| crystal | space group | system | functional | remark | result |
|---|---|---|---|---|---|
| Ge3O4 | P42/mbc | O vacancy, site 8g at 0.33 0.83 0.25 | HSE06 hybrid DFT | further charges may be stable | (−1/−2) defect level above the top of the valence band 2.27 eV; (−1/−2) defect level below the bottom of the conduction band 0.90 eV |
| orthorhombic BaCuScS₃ | Cmcm | Mg_Cu center | HSE06 hybrid DFT | - | (+1/0) defect level above the top of the valence band 1.74 eV; (+1/0) defect level below the bottom of the conduction band 0.03 eV |
| monoclinic Ag₂HgGeSeS₃(110) surface | Cm | a half-occupied layer of Hg termination above S, from the bulk band edges | r2SCAN meta-GGA | - | E_vac − E_CBM 5.07 eV |
| monoclinic ordered Sc₂Se₀.₅S₂.₅ | C2/m | S_Se center, at the chemical potential limit most favorable to the defect | r2SCAN with HSE06 band edges | - | energy of defect formation with the Fermi level at the gap centre -0.04 eV |
| triclinic TaI₂Cl₃ | P1̄ | v_Cl center, 2i Wyckoff site with reduced coordinates (0.27, 0.0, 0.25) | HSE06 hybrid DFT | further charges may be stable | (+1/0) defect level above the top of the valence band 1.58 eV; (+1/0) defect level below the bottom of the conduction band 0.86 eV |
| orthorhombic ZrNb₅(001) surface | Cmmm | 3 Nb termination above ZrNb₂ | r2SCAN meta-GGA | - | work function φ 4.58 eV |
| monoclinic Cu₂HfTe₃ | C2/m | Al_Hf center | r2SCAN with HSE06 band edges | - | (0/−1) defect level above the top of the valence band 0.02 eV; (0/−1) defect level below the bottom of the conduction band 0.53 eV |
| sapphire (Al₂O₃) | - | (C_Al + Si_Al) complex | PBE0 | C_Al–Si_Al(-4) can rearrange into a lower defect; C_Al–Si_Al(-4) has rearranged away from the named sites; the host may rearrange around C_Al–Si_Al(-4); C_Al–Si_Al(-4) may not be converged; the host may rearrange around C_Al(-3) | pair binding energy (C_Al (q = -3) + Si_Al (q = -1) -> (C_Al-Si_Al) (q = -4), positive if bound) 2.95 eV |